Simulation summary

At the RPBE ΔSCF on r²SCAN+rVV10 geometries level, a surface Ru atom (bonded to 9 Ru, and to B and Cl of the adsorbate; 0.1 Å above the adsorbate-free surface's top heavy atom; one of 3 alike) beside intact adsorbed BCl3 on bare Ru(0001) (coverage 0.99 per nm²) (remark: its lab check passed, but had no case like this; at best metastable, as a reacted form is lower) shows a Ru 3d5/2 core-level binding energy (CLBE, Fermi-level reference, aligned to one measured peak) of 279.76 eV and a ΔBE(Ru 3d5/2) vs. the substrate peak of -0.23 eV.